Simulation summary

r²SCAN run on AuCu3-type YSn3 finished: elastic stiffness constant C11 = 70.4 GPa, elastic stiffness constant C12 = 59.3 GPa, elastic stiffness constant C44 = 26.1 GPa
r²SCAN run on Co1 Ge1 Sc1 (Pnma, no. 62) finished: elastic stiffness constant C11 = 196 GPa, elastic stiffness constant C12 = 45.8 GPa, elastic stiffness constant C13 = 73.1 GPa, elastic stiffness constant C22 = 234 GPa, elastic stiffness constant C23 = 93.8 GPa, elastic stiffness constant C33 = 198 GPa
r2SCAN+rVV10 run on Cs1 Lu1 S3 Zn1 (Cmcm, no. 63) finished: elastic stiffness constant C44 = 14.3 GPa, elastic stiffness constant C55 = 31.7 GPa, elastic stiffness constant C66 = 19.0 GPa
r²SCAN run on Ag3 Al1 Ga6 (P-3m1, no. 164) finished: elastic stiffness constant C11 = 96.3 GPa, elastic stiffness constant C12 = 64.6 GPa, elastic stiffness constant C13 = 58.0 GPa, elastic stiffness constant C33 = 162 GPa, elastic stiffness constant C44 = 29.0 GPa, elastic stiffness constant C14 = 5.2 GPa
r²SCAN run on La1 Mg1 Y2 (Immm, no. 71) finished: elastic stiffness constant C44 = 9.7 GPa, elastic stiffness constant C55 = 37.1 GPa, elastic stiffness constant C66 = 34.6 GPa
r²SCAN run on Ir2ZnAl8 (C2/m) finished: elastic stiffness constant C46 = -5.8 GPa
r²SCAN run on Mg3HfTi2N6 (C2/m) finished: elastic stiffness constant C11 = 486 GPa, elastic stiffness constant C12 = 105 GPa, elastic stiffness constant C13 = 71.4 GPa, elastic stiffness constant C22 = 482 GPa, elastic stiffness constant C23 = 71.5 GPa, elastic stiffness constant C33 = 422 GPa
r2SCAN+rVV10 run on Ba2Sr5Sb3O2 (I4/mmm) finished: elastic stiffness constant C11 = 82.0 GPa, elastic stiffness constant C12 = 34.7 GPa, elastic stiffness constant C13 = 27.7 GPa, elastic stiffness constant C33 = 56.6 GPa, elastic stiffness constant C44 = 22.0 GPa, elastic stiffness constant C66 = 39.5 GPa
r²SCAN run on SrRuAl4 (Pmma) finished: elastic stiffness constant C44 = 48.0 GPa, elastic stiffness constant C55 = 29.6 GPa, elastic stiffness constant C66 = 70.6 GPa
r2SCAN+rVV10 run on ordered GeSe0.25S0.75 (P-1, no. 2) finished: elastic stiffness constant C24 = 0.5 GPa, elastic stiffness constant C25 = 0.1 GPa, elastic stiffness constant C26 = 9.4 GPa, elastic stiffness constant C34 = -0.1 GPa, elastic stiffness constant C35 = -0.3 GPa, elastic stiffness constant C36 = 3.4 GPa
r2SCAN+U run on Sr2CoTaO6 (Fm-3m) finished: elastic stiffness constant C11 = 372 GPa, elastic stiffness constant C12 = 100 GPa, elastic stiffness constant C44 = 113 GPa
r2SCAN+rVV10 run on AlSiAsS (P3m1) finished: elastic stiffness constant C11 = 135 GPa, elastic stiffness constant C12 = 31.0 GPa, elastic stiffness constant C13 = 10.8 GPa, elastic stiffness constant C33 = 27.9 GPa, elastic stiffness constant C44 = 7.2 GPa, elastic stiffness constant C14 = -4.4 GPa
r²SCAN run on Au3 Si2 Y1 (C2/m, no. 12) (remark: elastically unstable) finished: elastic stiffness constant C46 = 7.9 GPa
r2SCAN+U run on As1 Ca1 Fe1 O5 (P2_12_12_1, no. 19) finished: elastic stiffness constant C44 = 48.6 GPa, elastic stiffness constant C55 = 46.4 GPa, elastic stiffness constant C66 = 39.9 GPa
r²SCAN run on ordered Ba0.5Sr0.5Y2O4 (Pmc2_1, no. 26) finished: elastic stiffness constant C44 = 61.7 GPa, elastic stiffness constant C55 = 57.6 GPa, elastic stiffness constant C66 = 65.9 GPa
r²SCAN run on La3 Ru2 Si4 (C2/m, no. 12) finished: elastic stiffness constant C11 = 138 GPa, elastic stiffness constant C12 = 82.5 GPa, elastic stiffness constant C13 = 58.8 GPa, elastic stiffness constant C22 = 136 GPa, elastic stiffness constant C23 = 57.6 GPa, elastic stiffness constant C33 = 194 GPa
r²SCAN run on MgRh2Ir (Imm2) finished: elastic stiffness constant C44 = 95.9 GPa, elastic stiffness constant C55 = 101 GPa, elastic stiffness constant C66 = 81.5 GPa
r²SCAN run on N3 W1 Y1 (C2/c, no. 15) finished: elastic stiffness constant C46 = 2.4 GPa
r²SCAN run on Al2 Au3 Cu1 Zr2 (P3m1, no. 156) finished: elastic stiffness constant C11 = 221 GPa, elastic stiffness constant C12 = 114 GPa, elastic stiffness constant C13 = 105 GPa, elastic stiffness constant C33 = 225 GPa, elastic stiffness constant C44 = 61.0 GPa, elastic stiffness constant C14 = -0.9 GPa
r²SCAN run on LiSbO3 (Pnna) finished: elastic stiffness constant C44 = 87.6 GPa, elastic stiffness constant C55 = 80.1 GPa, elastic stiffness constant C66 = 49.2 GPa
r²SCAN run on Cu3 S2 Se2 V1 (Cmm2, no. 35) finished: elastic stiffness constant C44 = 20.8 GPa, elastic stiffness constant C55 = 20.6 GPa, elastic stiffness constant C66 = 34.6 GPa
r2SCAN+U run on Cr1 F5 Y1 (P2_1/c, no. 14) finished: elastic stiffness constant C46 = -1.6 GPa
r2SCAN+rVV10 run on YBiS3 (P21/m) finished: elastic stiffness constant C46 = 0.4 GPa
r²SCAN run on VNi4Ga (C2/m) finished: elastic stiffness constant C44 = 104 GPa, elastic stiffness constant C55 = 71.8 GPa, elastic stiffness constant C66 = 128 GPa, elastic stiffness constant C15 = 29.3 GPa, elastic stiffness constant C25 = 0.6 GPa, elastic stiffness constant C35 = -29.6 GPa